Simulation summary

With r2SCAN+rVV10, we obtain for the reaction Mo(CO)6 → MoC6O6(NH2)* (in which the surface's Si-N bond parts, with what it took from the surface in brackets) on NH$_{2}$-covered SiO$_{2}$(101) in the α-cristobalite phase with an areal density of 4.9 NH$_{2}$/nm² (1.63 nm² cell) (remark: the slab has a lower form; the surface is metastable, as it has a lower form) a O-Si distance at the transition state (a bond that the reaction forms) of 1.92 Å, a C-N distance at the transition state (a bond that the reaction forms) of 1.46 Å, a Si-N distance at the transition state (a bond that the reaction breaks) of 1.98 Å and a lower bound on the transition state's imaginary frequency of 56 cm-1.